Calculated properties

compound; symmetry; case; method; cell volume per atom [Å³ per atom]
HfZrSeO5; #6; uniaxial [010] strain of -1%; rev-vdW-DF2; 13.4
CsNa2Bi; Pmmn; -; GGA-PBEsol; 39.8